Simulation summary

Formula & Space group & Case & Method & Remark & Calculated band gap [eV] \\
\hline
Mg4Sn3 & Immm & (100) surface plane, 6.5 Å film & HSE06 hybrid DFT & - & 0.00 \\
TaWS4 & Pmmn & 2D sheet, 3 layers & rVV10 & - & 0.00 \\
MoCo2 & P6_3/mmc & - & r2SCAN meta-GGA & - & 0.00 \\
Y3Ag2PdSi2Ge & Amm2 & - & MS-B86bl & - & 0.00 \\
KLa2MnO5 & Immm & - & HSE06 hybrid DFT & doubtful & 1.02 \\
LaLuAl2O6 & P4/mmm & - & HISS & - & 5.52 \\
OsTlOCl4 & C2/m & sheet, 2 layers & HSE06 hybrid DFT & - & 0.00 \\
InSbTe2 & R3m & (11-20) surface plane, 10.7 Å film & HSE06 hybrid DFT & - & 0.29 \\
Hf3Ru4Al & Pmmm & - & DFT-LDA & - & 0.00 \\
Ag4CuAuV2Te8 & I-4m2 & - & DSH & - & 1.26 \\
HfTi2C2N & P3m1 & - & r2SCAN meta-GGA & - & 0.00 \\
Lu2Ni2Sn & P4/mbm & - & HSE06 hybrid DFT & - & 0.00 \\
TiBiSe2 & P-6m2 & (11-20) surface plane, 3.5 Å film & HSE06 hybrid DFT & - & 0.00 \\
ZrTi2C3 & I4/mmm & (100) surface plane, 9.4 Å film & HSE06 hybrid DFT & - & 0.00 \\
Mg5Rh4In & P4/mmm & (110) surface plane, 8.8 Å film & HSE06 hybrid DFT & - & 0.00 \\
La2AgF8 & C2/m & (010) surface plane, 5.6 Å film & HISS & - & 0.00 \\
ZrNbN & P4/nmm & (100) surface plane, 6.6 Å film & HSE06 hybrid DFT & - & 0.00 \\
cobalt(II) telluride & P4/nmm & 2D sheet, 3 layers & HSE06 hybrid DFT & - & 0.00 \\
MnFeCoNi & I-4m2 & - & DFT (PBEsol) & - & 0.00 \\
ordered Mg2.5Zn0.5Ag2 & P4/mmm & (101) surface plane, 9.8 Å film & HSE06 hybrid DFT & - & 0.00 \\
Rb2MgHF3 & Immm & (100) surface plane, 4.0 Å film & DFT-LDA & - & 3.66 \\
K5AuCl4 & C2/m & (010) surface plane, 4.4 Å film & HSE06 hybrid DFT & - & 4.02 \\
WPd3 & I4/mmm & (100) surface, 3.8 Å film & DFT (PBEsol) & - & 0.00 \\
Hf3Co2Ge3 & Cmcm & - & HSE06 hybrid DFT & - & 0.00 \\
Pb2CdSe3 & P-3m1 & - & r2SCAN+rVV10+SOC & - & 0.51 \\
Mg2NiPdO6 & R3 & - & DD-r2SCANH & - & 2.48 \\
HfNiAuAl & P-3m1 & (10-10) surface plane, 3.7 Å film & DFT (PBEsol) & - & 0.00 \\
K2NaCrF6 & Fm-3m & (110) surface, 5.8 Å film & DFT (PBEsol) & - & 2.03 \\
ScIrGa & Pnma & (100) surface, 6.3 Å film & r2SCAN meta-GGA & - & 0.00 \\
Rb3LuSc2Po6 & C2/m & - & DFT (PBEsol) & doubtful: it relaxed to a cell whose proportions differ from the given one's by over 8% & 0.63 \\
CaPd2PAs & I4mm & (100) surface plane, 6.3 Å film & r2SCAN meta-GGA & - & 0.00 \\
MgLa2FeSe5S & P1 & - & HSE06 hybrid DFT & - & 0.00 \\